Calculated properties

We ran r2SCAN+rVV10 on AlGaAs2(100) (P-4m2) [zincblende (110)]/MgTe2(110) (Pa-3) and found that its ideal work of separation (W_sep) is 0.828 J m-2, its shortest nearest-neighbour distance across the interface is 2.71 Å and its interface dipole potential step ΔV is 0.140 eV.
We ran r2SCAN+rVV10 on BeO(10-10) (P63mc)/LiAlGe(100) (F-43m) and found that its ideal work of separation (W_sep) is 1.18 J m-2, its shortest nearest-neighbour distance across the interface is 1.82 Å and its interface dipole potential step ΔV is -1.26 eV.
When MoSi2(001) (I4/mmm)/CaSO4(010) (Cmcm), coincidence cell 4 is calculated with r2SCAN+rVV10, the shortest nearest-neighbour distance across the interface is 2.08 Å and the interface dipole potential step ΔV is 0.948 eV.
When TiAl3(112) (I4/mmm)/Ta2O5(100) (C2/c) is calculated with r2SCAN+rVV10 (remark: this method failed a lab check: work of separation), the ideal work of separation (W_sep) is 1.63 J m-2.
When the FeF2(101) (P42/mnm)/CaAl4O7(100) (C2/c) interface is calculated with r2SCAN+rVV10 with HSE06 band edges, the valence band offset (film relative to the substrate) is 2.22 eV and the conduction band offset (film relative to the substrate) is 0.0526 eV.
When Ti5Si3(10-10) (P63/mcm)/Ba2OTe(001) (P4/nmm) is calculated with r2SCAN+rVV10 (remark: this method failed a lab check: work of separation), the ideal work of separation (W_sep) is 0.915 J m-2.
We ran r2SCAN+rVV10 on NiCl2(0001) (R-3m)/Zr2N2S(0001) (P63/mmc) and found that its ideal work of separation (W_sep) is 0.424 J m-2, its shortest nearest-neighbour distance across the interface is 3.12 Å and its interface dipole potential step ΔV is -0.215 eV.
We ran r²SCAN on the NbO1.82N0.45/4H-SiC insulator-semiconductor interface (remark: a learned potential made the glass) and found that its ρ (insulator) is 3.92 g cm⁻³ and its optical dielectric constant of the insulator is 4.89.
We ran r2SCAN+rVV10 with HSE06 band edges on GaAs(110) (F-43m) with a Ni3S2(01-12) (R32) overlayer (remark: this method failed a lab check: a barrier's change between two metals on one substrate) and found that its Schottky barrier height for electrons is 0.748 eV and its Schottky barrier height for holes is 0.558 eV.
When Zr(0001) on ThO2(110) (fluorite structure) is calculated with r2SCAN+rVV10 (remark: this method failed a lab check: a work of adhesion's change between two substrates), the separation work is 1.68 J m-2, the adhesion work (no more than twice the surface energy of the metal) is 1.68 J m-2 and the equilibrium wetting angle θ_eq is 97.9 deg.
When Na(110) (Im-3m)/Pd3S(110) (Cmcm), coincidence cell 2 is calculated with r2SCAN+rVV10, the ideal work of separation (W_sep) is 1.69 J m-2, the shortest nearest-neighbour distance across the interface is 2.66 Å and the work function difference (film minus the substrate) is -2.01 eV.
We ran dielectric-dependent PBE0 on the Si0.6Zn0.4O1.6/GaN insulator-semiconductor interface (remark: a learned potential made the glass) and found that its calculated E_g,ins is 7.02 eV.
We ran r2SCAN+rVV10 with HSE06 band edges on the In4Se3(100) (Pnnm)/NdOBr(001) (P4/nmm) interface, coincidence cell 2 (remark: 4f levels left out) and found that its valence band offset (film relative to the substrate) is 2.41 eV and its conduction band offset (film relative to the substrate) is -2.47 eV.
We ran r2SCAN+rVV10 on Sc2O3(100) (Ia-3)/K2SnCl6(100) (Fm-3m) and found that its ideal work of separation (W_sep) is 0.845 J m-2, its shortest nearest-neighbour distance across the interface is 2.50 Å and its interface dipole potential step ΔV is 0.724 eV.
When R-3m NaYS2(0001) on Fm-3m BaS(100), fit 2 is calculated with r2SCAN+rVV10, the ideal work of separation (W_sep) is 0.479 J m-2, the shortest nearest-neighbour distance across the interface is 2.60 Å and the interface dipole potential step ΔV is -1.04 eV.
We ran r2SCAN+rVV10 with HSE06 band edges on the MgBe2N2(0001) (P-3m1)/Si(111) (Fd-3m) interface and found that its valence band offset (film relative to the substrate) is -1.24 eV and its conduction band offset (film relative to the substrate) is 3.07 eV.
When Ba0.5Sr0.5Sn0.25Ge0.75O3/Ba0.5Pb0.5Sn0.25Ti0.75O3, (001) orientation, at the in-plane lattice constant of Ba0.5Sr0.5Sn0.25Ge0.75O3 is calculated with a dielectric-dependent hybrid with spin–orbit coupling (remark: this method failed a lab check: barrier for electrons), the conduction band offset (second layer relative to the first layer) is 1.23 eV.
When Pm-3m CsCl(110) on R-3m Cs2O(0001) is calculated with r2SCAN+rVV10 with HSE06 band edges, the valence band offset (film relative to the substrate) is -4.47 eV and the conduction band offset (film relative to the substrate) is -0.144 eV.
We ran r2SCAN+rVV10 with HSE06 band edges on the MgI2(0001) (P-3m1)/PbBi2S4(100) (Pnma) interface and found that its valence band offset (film relative to the substrate) is -1.21 eV and its conduction band offset (film relative to the substrate) is 1.65 eV.
When the YAs/AlGaSb2(001) metal-semiconductor junction is calculated with r2SCAN with HSE06 band edges (remark: this method failed a lab check: a barrier's change between two contacts on one III–V crystal; this method failed a lab check: a barrier's change between two nitrides or other such compounds on Si or Ge), the Schottky barrier height for electrons is 0.521 eV and the Schottky barrier height for holes is 0.327 eV.
We ran r2SCAN+rVV10 on LaN(100) (Fm-3m)/SrS(100) (Fm-3m) and found that its ideal work of separation (W_sep) is 0.499 J m-2, its shortest nearest-neighbour distance across the interface is 3.06 Å and its interface dipole potential step ΔV is 0.0181 eV.
We ran r2SCAN with hybrid band edges on amorphous Zr0.7Be0.3O1.7 on 4H-SiC (remark: a learned potential made the glass) and found that its valence band offset (VBO, barrier for holes) is 2.08 eV.
We ran r2SCAN+rVV10 on Ti2AlC(0001) (P63/mmc)/Ti(0001) (P63/mmc) and found that its ideal work of separation (W_sep) is 4.41 J m-2, its shortest nearest-neighbour distance across the interface is 2.68 Å and its work function difference (film minus the substrate) is 0.134 eV.
We ran r2SCAN+rVV10 with HSE06 band edges on the HfSiO4(100) (I41/amd)/ErNiSb(100) (F-43m) interface (remark: 4f levels left out) and found that its valence band offset (film relative to the substrate) is -4.91 eV and its conduction band offset (film relative to the substrate) is 1.99 eV.
We ran r2SCAN+rVV10 on P-1 Nb2Se9(001) on P4/nmm LaOF(001) and found that its ideal work of separation (W_sep) is 0.334 J m-2, its shortest nearest-neighbour distance across the interface is 2.54 Å and its interface dipole potential step ΔV is -1.20 eV.
We ran r²SCAN on the zinc indium tin oxide ZnIn2SnO6 (#146) and found that its theoretical density is 7.02 g cm⁻³, its energy relative to competing phases is 40 meV per atom and its atomisation energy per atom is 4.43 eV atom⁻¹.
When the scandium titanium nitride ScTi4N5 (#12) (partner: Cu(111)) is calculated with r²SCAN, the r2SCAN work of adhesion to Cu(111) is 1.30 J m-2, the r2SCAN wetting ratio with Cu(111) is 0.41 and the interfacial energy with Cu(111) (r2SCAN) is 1.75 J m-2.
We ran r2SCAN+rVV10 on Er(0001) (P63/mmc)/Zn2SnO4(101) (Imma) [spinel (111)] (remark: this method failed a lab check: work of separation) and found that its ideal work of separation (W_sep) is 3.75 J m-2.
When LiF(001) (rock salt type) covered by Au(001) is calculated with r2SCAN+rVV10, the interfacial separation is 2.93 Å.
When GaS on HfNCl is calculated with r2SCAN+rVV10, the interlayer binding energy is 12.9 meV Å⁻², the interlayer spacing is 3.38 Å and the potential step due to the interface dipole is 0.0627 eV.
We ran r2SCAN+rVV10 on TmMg(111) (Pm-3m)/MgB4(001) (Pnma) and found that its shortest nearest-neighbour distance across the interface is 2.27 Å.
When MgB2(10-11) (P6/mmm)/Gd2O3(110) (Ia-3) is calculated with r2SCAN+rVV10 (remark: this method failed a lab check: work of separation), the ideal work of separation (W_sep) is 1.32 J m-2.